Calculated properties

* interstitial H near the interface of amorphous Al2O3 on β-Ga2O3(-201), distance to interface 2 = 1.1 Å, in a-Al₂O₃, CN(O) = 1 at q = +1, CN(Ga) = 1 at q = -1: HSE06 (remark: one site in one model; one charge is only metastable; the H stays a proton, with its electrons on the stack's own atoms; this method missed its lab check) (+1/0) charge-state transition level above the valence-band edge of β-Ga₂O₃ 5.30 eV, transition level below conduction band of β-Ga2O3 (+1/0) -1.11 eV, E(+1/0) − EV, with EV of amorphous Al₂O₃ 4.59 eV, CTL (+1/0) depth below the a-Al₂O₃ CBM 0.85 eV